Calculated properties

r2SCAN meta-GGA run on Ag6Cu (Fmmm, orthorhombic) finished: near-Fermi-level density of states (DOS, window half-width ≈ 0.4 eV) = 0.250 states/eV per atom
DFT-LDA run on CuAl2-type iron digermanide, Hf substituting for Fe, 1/8 substitution finished: near-Fermi-level density of states (DOS, window half-width ≈ 0.4 eV) = 0.597 states/eV per atom, DOS spin polarization near EF = -30.69 %, largest atomic spin magnetic moment = 1.718 μ_B
DFT (PBEsol) run on PtNiCu2Al6 (P3m1, trigonal), In substituting for Al (site 6 of 6), 1/24 substitution finished: substitution energy E_sub = 0.76 eV
MACE-MPA-0 (machine-learned potential) run on VFe3 (Fmmm) finished: cell volume per atom = 11.6 Å³/atom